Task: estimate the DFT-PBEsol result for Ag4Co3Cu (space group P2/m) ((001)-plane biaxial strain: +1%).
Answer: density of states within about 0.2 eV of the Fermi level 0.928 states/eV per atom, spin polarisation near the Fermi level -64.10 %, largest spin moment on one atom 1.772 μB, energy relative to the unstrained cell 2.200 meV/atom and mean in-plane stress, positive in tension 2.492 GPa

Task: estimate the TASK result for BiI6InK2 (space group R3).
Answer: hole mass (harmonic mean over directions) 0.290 m_e

Task: estimate the vdW-DF3-opt1 result for HgMg5Se4Te2 (space group P3m1) (remark: doubtful: it includes the strain energy of another functional's geometry).
Answer: energy of formation -0.95 eV per atom

Task: estimate the DFT-r2SCAN result for Fe4Ge4Hf2Zr (space group Immm).
Answer: net moment 0.79 μB per atom

Q: What does DFT-r2SCAN give for Hf2O9Pb3Ta (space group P-3m1)?
A: The density is 10.46 g/cm³, the mean distance to the nearest neighbour is 2.196 Å, the lattice constant a is 5.807 Å, the lattice constant c is 7.086 Å and the mean distance from the Hf site to its 6 nearest neighbours is 2.074 Å.

Q: What does DFT-PBEsol give for O9PbSr3Ti2 (space group P-3m1)?
A: The mean electron mass is 0.56 electron masses.

Q: What does DFT-r2SCAN give for ScSi4TiZr4 (space group P4/m)?
A: The bulk modulus is 133 GPa.

Task: estimate the rev-vdW-DF2 result for ordered In0.5Al0.5S (space group I4/mcm).
Answer: energy of formation -0.97 eV per atom

Task: estimate the HSE06+D3(BJ) result for InBiSb2S3Te3 (space group Cm) (Cm order with 100% unlike pairs) (remark: doubtful: it includes the strain energy of another functional's geometry).
Answer: energy relative to the Pm order -0.291 meV/atom

Task: estimate the DD-RSH-CAM result for ordered BBr1.5I1.5 (space group Pm) (pressure: 4 GPa).
Answer: computed band gap 4.06 eV

Q: What does DFT-HSE06 give for YCu4Al2 (space group I4/mmm) (remark: doubtful: it includes the strain energy of another functional's geometry)?
A: The energy of formation is -0.37 eV per atom.

Q: What does MACE-MPA-0 (machine-learned potential) give for Hf2O8SiTi (space group P2/m)?
A: The volume is 11.0 Å³ per atom.